| crystal | symmetry | case | theory | result | experiment |
|---|---|---|---|---|---|
| AlBN2 | P-4m2 | +1.5% biaxial strain in the (001) plane | LDA | energy difference ΔE with respect to the unstrained lattice 5.612 meV/atom; mean in-plane stress (negative in compression) 7.404 GPa | - |
| zinc-blende SiC | - | P = 8 GPa | PET-OMAD-S (machine-learned potential) | bulk modulus B 244 GPa | SiC (cubic, F-43m) at ambient pressure: bulk modulus 210 GPa (polycrystal, 293 K) |